## CTe$_3$O (Cm)
rev-vdW-DF2 results
average distance from the O site to its 2 nearest neighbors: 2.110 angstrom